Computed values

Calculations on AlGaPBi in Cc with PBEsol+D3(BJ) yield a formation energy referenced to the I-42d phases of Al₂PBi and Ga₂PBi of 2.785 meV per atom.
With rev-vdW-DF2, we obtain for AlGa₃P₂Bi₂ in C2, #5 (remark: doubtful: it includes the strain energy of another functional's geometry) a formation energy referenced to the I-42d phases of Al₂PBi and Ga₂PBi of 2.279 meV per atom.